HfSSe stacked AbC BaC on a ZrS₂ layer, its Se side down and S side up (Se-Hf-S), sites lettered from the bottom, anions in capitals, strained to a common lattice
functional: LDA
remark: not checked against measurements
ΔE vs. AbC AcB stacking: 8.12 meV per unit cell
interlayer distance between facing atomic planes: 2.924 Å
potential step ΔV (upper minus lower vacuum): -21.7 mV
rigid-layer shear mode frequency: 13.8 cm^-1
rigid-layer compressional mode frequency: 35.9 cm^-1

gaseous AlH2Ph, name: dihydrido(phenyl)aluminium
functional: G0W0@ωB97X-D3(BJ)//ωB97X-D3(BJ)
binding energy of the occupied level numbered 1 from the HOMO, degenerate sets counted once: 9.3 eV

Cr_1 on clean AlN(101̄0)
functional: PBEsol
remark: the same calculation in r2SCAN+rVV10 missed its lab check on metal adatoms
E_ads (vs. isolated atom, negative = bound): -2.096 eV

Mg at the Σ9 (221)[1-10] symmetric tilt grain boundary in fcc Ir, substituting for Ir, 2.25 solute atoms per nm²
functional: r2SCAN
smallest distance between an magnesium atom and any iridium atom: 2.68 Å
Bader-analysis charge state of the magnesium solute (negative = electrons gained): 1.65 e
solute-induced expansion normal to the boundary (relative to the clean boundary): 0.00 Å

gaseous Ta(PH2)F4
functional: ωB97X-D3(BJ)
total dipole moment: 0.95 D

thermal ALD of ZrAl3 on Al-terminated D023-ZrAl3(110) from ZrCpCl3, then Al(N(CH3)2)3, then H2, doses: 10 Pa for 2 s then 100 Pa for 10 s then 100 Pa for 10 s, with 5 s purges
functional: a mean-field microkinetic model on RPBE//rev-vdW-DF2 (worse than guessing on published processes)
remark: this model missed its lab check; the model has no sink for the precursor's carbon, so any that stays limits growth; saturation is unsure, as dense layers rebuild the surface; the cycles deposit an excess of the co-reactant's metal, with solid C favoured; the co-reactant alone keeps depositing its own metal; not yet steady
net Al growth per cycle at 400 °C: 1.1 atoms/nm²
net Zr growth per cycle at 400 °C: 0.00 atoms/nm²

oxidation of the Si-Sn bond in the SiGeSn cluster model SiH₃-SnH₃ by aqueous peracetic acid, 3 further explicit waters, etchant at 1 mol/L, a second alternative to the lowest path found, multistep oxidation
functional: r2SCAN-D4/SMD//B3LYP-D4
remark: this method missed its lab check; rough, as a constrained structure stands in for a saddle
ΔG‡ at 25 °C (maximum rise in G from the reactants or any prior minimum): 85.7 kJ/mol

Zr substituting for Ni at the Σ5 (310)[001] symmetric tilt grain boundary in CsCl-type NiAl, one Zr atom per 0.52 nm² of boundary, pulled along its normal at 0 K with the lateral lattice held, 112-site bicrystal 5.7 Å across at its narrowest with boundaries 13 Å apart
functional: RPBE
remark: not checked against measurements; usually a few % past an instability
ideal tensile strength (ITS, max. normal stress): 15.8 GPa

the Si vacancy on Si-terminated C11b MoSi2(112), top atoms shifted to the lowest form found in the cut's own cell
functional: r2SCAN + transition-state theory with r2SCAN vibrations
remark: this method missed its lab check on pure metals' adatoms; may depend on the cell's size; this form of the face wouldn't be stable in equilibrium; may not be converged with the cell's size
log10 of the surface diffusion coefficient for mass transport times layer thickness, δD_s in cm³/s, at 100 °C across [111̄] for the stoichiometric crystal: -25.3
log10 of the surface diffusion coefficient for mass transport times layer thickness, δD_s in cm³/s, at 300 °C across [111̄] for the stoichiometric crystal: -19.9
log10 of the surface diffusion coefficient for mass transport times layer thickness, δD_s in cm³/s, at 400 °C across [111̄] for the stoichiometric crystal: -18.5

bare Ru(0001) surface, ordered monolayer of the thiol C6HF5S (R-SH → RS* + ½ H2, R = pentafluorophenyl), 3.17 molecules per nm², 2 per cell
functional: rev-vdW-DF2
remark: a ring has leant over, and binds through its carbons
average number of bonds to the surface: 5 per molecule
average adsorbate–substrate bond length d(C–Ru): 2.17 Å
average adsorbate–substrate bond length d(S–Ru): 2.44 Å
length of the bond between the molecule's fluorine atom and the surface ruthenium atom: 2.38 Å

Zr₂Al₂O₇ (amorphous), one Kr atom, at one cell's lowest site, centred 1.58 Å from the nearest atom of the undisturbed glass, closest contact Kr to O 2.58 Å, at rest
functional: r2SCAN+rVV10
remark: a learned potential made the glass; bonds of the glass change
Bader effective charge of krypton: 0.00 e
max. glass-atom displacement: 1.36 Å
glass strain energy: 1.55 eV
host distortion energy retained after the gas is removed: 0.91 eV

hydroxylated m-ZrO₂(1̄11) at a bridging OH coverage of 4.5 nm⁻², C atom (in C5HF6O2; bonded to 3 F and C; one of 2 alike) of reacted hexafluoroacetylacetone (enol) (split into C5HF6O2 (on Zr) and H (on O)), coverage 0.75 per nm²
functional: PBEsol ΔSCF on r2SCAN+rVV10 geometries
remark: not checked against measurements; other products may be lower
ΔBE(C 1s) relative to the C bonded to 3 F and C in gaseous hfacH, average of 2 such atoms: -1.52 eV

otherwise adsorbate-free InP(110) surface, reaction C2H5* + H* → C2H6(g) (recombinative desorption) at two top atoms that face each other across a trough (In-C2H5 and P-H), 1.47 nm² cell
functional: RPBE//r2SCAN+rVV10
remark: r2SCAN+rVV10 missed its lab check on barriers
activation barrier: 1.11 eV
activation energy of the reverse reaction starting from the adsorbed products: 1.90 eV

a-In₂O₃, O atom (neighbours In at 2.05 Å (which has 6 O), In at 2.14 Å (6 O), In at 2.24 Å (7 O), In at 2.57 Å (6 O)), defect-free, quenched sample 6
functional: HSE06 ΔSCF on r2SCAN geometries
remark: not checked against measurements; a learned potential made the glass
EB(O 1s) − ⟨EB(O 1s, defect-free film)⟩: -0.50 eV

Rh in Fm3̄m, No. 225, pair of substitutional titanium (replacing rhodium) and interstitial oxygen atoms, 108-site supercell, 4.18 Å apart, sharing 1 host neighbour, O beside 4 Rh
functional: r2SCAN
remark: not checked against measurements; the interaction reaches far, so further shells and periodic images may matter
Eb (positive if bound): 0.090 eV

an In vacancy near the interface of HfO2 on In-terminated InAs(001), 3.5 Å into the InAs from interface 2, the lower cation-terminated (001) face of InAs against HfO2, at a site bonded to 4 As
functional: TASK
remark: one site in one model; the defect moves or rebonds away from this site; not converged with the cell's size; the same calculation in HSE06 missed its lab check
+1/-1 trap level above the InAs valence band edge: 0.49 eV

a free-standing (111) film of 5 cation layers cut from polar orthorhombic (Pca21) HfO2, polar axis c, with 1 × (O replaced by N on the positive face and H⁺ added on the negative face) per 45 Å² cell
functional: LDA on r2SCAN+rVV10 geometries
remark: not checked against measurements; sensitive to the arrangement of H
vacuum level of the positively polarized surface relative to the negatively polarized surface: 0.47 eV

zb-AlN:Li,V with Li on 12.5% and V on 12.5% of cation sites, stress-free, one quasi-random Al36Li6V6N48 cell
functional: PBEsol
remark: the same calculation in HSE06 missed its lab check
computed energy gap (counting any defect levels): 0.13 eV

ZnO, Li-Li pair (Li_Zn–Li_Zn), charge -1, spin 1/2, about C1 symmetry, nucleus: O with 3 Zn at 1.93 to 1.94 Å and 1 Li at 1.95 Å, 3.0 Å from the atom with the most spin
functional: HSE06
isotropic hyperfine interaction with the oxygen-17 nucleus: -6.70 MHz
anisotropic ¹⁷O hyperfine coupling constant b (A∥ = a + 2b): -6.10 MHz
¹⁷O quadrupole coupling constant: 2.55 MHz
η: 0.20
local spin population from Voronoi analysis: 0.034 electrons
atomic s spin population ρs (PAW sphere): 0.001 electrons

diamond-cubic Ge in Fd-3m, P on Ge's site next to a vacancy of Ge, in its lowest form at each charge
functional: r2SCAN
remark: the spin is unsure
(-1/-2) double acceptor level above the valence band: 0.29 eV
pressure coefficient of ε(-1/-2) − EV: -1 meV/GPa
pressure coefficient of EC − ε(-1/-2): 47 meV/GPa

solid Eu(C2H12B2N)3(thf) (C2H12B2N has SMILES [BH3-][N+]([BH3-])(C)C), molecular crystal, space group Pca21, 8 formula units per primitive cell, an ordered model of a disordered crystal
functional: PBE0-D4//rev-vdW-DF2
remark: the same calculation in rev-vdW-DF2 missed its lab check on differences between like compounds
electronic sublimation energy (no vibrational corrections): 115.7 kJ/mol
molar enthalpy of sublimation at T = 298 K, taken as the electronic sublimation energy minus 2RT: 110.7 kJ/mol
dispersion component (D4) of the static energy of sublimation: 122.3 kJ/mol

amorphous gallium-zinc oxide (1:2 Ga:Zn), O atom (bonded to 1 Ga and 3 Zn; 3.59 Å from the defect) at interstitial H (charge +1; as a hydroxyl; nearest metals Zn at 2.5 Å, Ga at 2.5 Å, Zn at 2.6 Å, Zn at 2.9 Å and Zn at 3.1 Å)
functional: HSE06 on r2SCAN geometries
remark: such values missed their lab check; a learned potential made the glass; the sign means little, as η is near 1
C_Q (e²qQ/h) of ¹⁷O: -3.03 MHz

wurtzite ZnO with Zr on 2.08% of the cation sites and compensating vacancies on 2.08% of the cation sites, stress-free, one quasi-random Zn46ZrO48 cell, single domain
functional: PBEsol
remark: not checked against measurements
piezoelectric stress constant e33: 1.34 C m⁻²
piezoelectric stress constant e31: -0.60 C m⁻²
piezoelectric stress constant e15: -0.46 C m⁻²
e31,eff of a substrate-clamped thin film: -1.30 C m⁻²

amorphous 2:1:2 indium-gallium-zinc oxide, metal with a share of the trapped electrons at an O vacancy holding one H (charge -1; with two electrons trapped on metals)
functional: LAK on r2SCAN geometries
remark: such values missed their lab check; a learned potential made the glass; most sites may ionize in a larger cell; some sites aren't minima in HSE06; some sites include a lasting rearrangement of the glass; most sites are probably less stable than at charge +1
magnitude of the ⁷¹Ga quadrupole coupling constant C_Q, averaged over 8 sites where the metal is Ga: 25.5 MHz
lower end of the range of unsigned ⁷¹Ga quadrupole couplings C_Q at 8 such gallium sites: 16.8 MHz
max abs(C_Q) of ⁷¹Ga for 8 sites with Ga as that atom: 29.7 MHz
1σ site-to-site scatter of the unsigned ⁷¹Ga quadrupole coupling C_Q (e²qQ/h) for 8 sites where the atom in question is Ga: 4.5 MHz

decomposition of adsorbed CH₂C to adsorbed CH₂ and adsorbed atomic carbon on Si/Ti-terminated Ti₅Si₃(0001)
functional: RPBE//rev-vdW-DF2
remark: the program warned about an electronic state; an adsorbed atom has sunk below the surface
activation energy from the adsorbed reactant: 0.12 eV

sublimation 1/2 Zn2(C7H21N2SSi2)2(Me)2(s) → ZnC8H24N2SSi2(g) (C7H21N2SSi2 has SMILES C[S+]([N-][Si](C)(C)C)[N-][Si](C)(C)C), molecular crystal, space group P21/c, 4 formula units per primitive cell
functional: PBE0-D4//rev-vdW-DF2
remark: the same calculation in rev-vdW-DF2 missed its lab check on differences between like compounds
electronic sublimation energy (no vibrational corrections): 116.2 kJ/mol
molar enthalpy of sublimation at T = 298 K, taken as the electronic sublimation energy minus 2RT: 111.3 kJ/mol

lone Pd adatom on a suspended 1H-MoS₂ sheet, one layer thick, strained 4% in biaxial tension, with two nearest S vacancies on opposite surfaces
functional: rev-vdW-DF2 on r2SCAN+rVV10 geometries
remark: the same calculation in r2SCAN+rVV10 missed its lab check
E_ads at the most favorable site, referenced to the isolated atom, positive for binding: 4.28 eV
transition-state energy relative to the isolated atom, for passage through the sheet: -2.95 eV
energy change from an adatom on the pristine sheet to the most stable site: -1.70 eV
energy at the top of the pass-through path measured from the adatom state on the pristine monolayer: -0.37 eV

amorphous 1:3:6 indium-gallium-zinc oxide, Zn atom (neighbours O at 1.90, 1.91, 1.92 and 2.33 Å; nearest metal Zn at 2.76 Å; 2.14 Å from the defect) at an O vacancy (charge +2; the missing O was bonded to 1 Ga and 3 Zn; nearest metals Zn at 2.0 Å, Zn at 2.1 Å, Zn at 2.1 Å, Ga at 2.5 Å and Zn at 3.2 Å)
functional: r2SCAN
remark: not checked against measurements; a learned potential made the glass; without the cell's charged background, about 0.2 eV higher per unit of positive charge; with the core hole its sign may differ
initial-state ΔBE(Zn 1s) vs. the Zn mean in the defect-free film: 0.19 eV
initial-state ΔBE(Zn 1s) vs. the same atom without the defect: -0.48 eV

amorphous In-Ga-Zn oxide (In:Ga:Zn = 3:2:1), In atom (bonded to 6 O; 3.64 Å from the defect) at an O vacancy (charge 0; the missing O was bonded to 3 In and 1 Ga; nearest metals Ga at 1.6 Å, In at 2.0 Å, In at 2.6 Å, In at 2.6 Å and In at 3.6 Å)
functional: r2SCAN
remark: such values missed their lab check, which had only other elements; a learned potential made the glass
¹¹⁵In nuclear quadrupole coupling constant (C_Q): -179 MHz
quadrupole asymmetry parameter η: 0.53

GaF3(01-12) at its fivefold site, reaction Ga(SCH3)2* + F* + CH3SH(g) → Ga(SCH3)3* + HF(g) at a top Ga atom (originally bonded to 5 F), 2.01 nm² cell
functional: rev-vdW-DF2//r2SCAN+rVV10
remark: not checked against measurements; a state may be metastable
ligand-uptake reaction energy: 0.40 eV

cobalt (0001) surface, bare before adsorption, with 4.8 × 10¹⁴ H atoms/cm² adsorbed, reaction H(g) → H(surface), 0.63 nm² cell
functional: RPBE//r2SCAN+rVV10
remark: r2SCAN+rVV10 missed its lab check
mean reaction energy between zero coverage and this coverage: -2.66 eV

Al(acac)(CH₃)₂* dissociating to Al(acac)(CH₃)* + CH₃* at Pt(111), acac: acetylacetonate
functional: harmonic transition-state theory on optB88-vdW//rev-vdW-DF2
remark: the same calculation in rev-vdW-DF2 missed its lab check on barriers
log10(k_rev/s⁻¹) at 300 °C, per site at unit coverages: 0.1
log₁₀ of the surface reaction probability per collision from the gas phase at 300 °C: 0.0